First-principles data

ZnBiSb (P41212), temperature: 600, bands: hse06, carriers: electrons, doping: 19; phonons at Γ and the response to a field (r²SCAN); static dielectric constant used in AMSET 17.2; effective energy of the polar optical phonons 14 meV
orthorhombic BiBaK (Pnma, No. 62), temperature: 600, bands: hse06, carriers: electrons, doping: 19; phonons at Γ and the response to a field (r²SCAN); static dielectric constant used in AMSET 17.1; effective energy of the polar optical phonons 11 meV